Computed values

Calculations on a surface Mo atom (bonded to 10 Mo, and to In of the adsorbate; level with the adsorbate-free surface's top heavy atom; one of 3 alike) beside intact adsorbed InMe3 on bare Mo(110) slab (adsorbed at an areal density of 0.89/nm²) with r²SCAN+rVV10 (remark: partly dissociated, with a bond stretched by over 18%; at best metastable, as a reacted form is lower) yield a shortest Mo–Mo bond of 2.65 Å, a largest bonded Mo–Mo distance of 3.21 Å and a Mo–In bond length to the adsorbate of 2.92 Å.